First-principles data

Te$_{2}$Se$_{7}$ (space group #1); PBE+D3 (remark: doubtful: the gap is so narrow that the bands may be inverted); hole mass (harmonic mean over directions) 0.149 m_e
chromium(VI) oxide (space group #40), ε_[100] = +1%, uniaxial; r²SCAN+D3(BJ) (remark: doubtful); hole mass (harmonic mean over directions) 2.178 m_e
monoclinic hafnium dioxide (space group #14), biaxially strained by -1.5% in the (100) plane; optB86b-vdW (remark: doubtful); hole mass (harmonic mean over directions) 2.362 m_e
InLi$_{3}$H$_{8}$N$_{4}$ (space group #82); revTPSS; hole mass (harmonic mean over directions) 2.462 m_e
Pb$_{2}$LaNbO$_{6}$ (space group #225); DFT-PBEsol; hole mass (harmonic mean over directions) 0.554 m_e
GeTiO4 (space group Cmmm), on the lattice of GeSiO4; DFT-r2SCAN; hole mass (harmonic mean over directions) 1.404 m_e
GeTi$_{3}$O$_{8}$ (space group #12); DFT-PBE; hole mass (harmonic mean over directions) 2.309 m_e
thallium gallium sulfide (space group #187); PBEsol+D3 (remark: doubtful: the gap is so narrow that the bands may be inverted); hole mass (harmonic mean over directions) 0.197 m_e
In$_{2}$GaAlO$_{6}$ (space group #146), ε_[0001] = +2%, uniaxial; optB88-vdW; hole mass (harmonic mean over directions) 1.608 m_e
SnSi$_{4}$C$_{5}$ (space group #160), under +4.5% shear between [1$\bar{1}$00] and [0001]; GFN1-xTB (tight binding); hole mass (harmonic mean over directions) 1.144 m_e; energy relative to the unstrained cell 6.894 meV/atom; shear stress 4.236 GPa
AlPN2, sheet, -0.8% biaxial strain in its plane; DFT-PBE (remark: doubtful); hole mass (harmonic mean over directions) 1.625 m_e
Cd$_{5}$SSe$_{4}$ (space group #160), biaxially strained by +3% in the (001) plane; rSCAN; hole mass (harmonic mean over directions) 0.302 m_e; energy relative to the unstrained cell 13.65 meV/atom; mean in-plane stress, positive in tension 2.528 GPa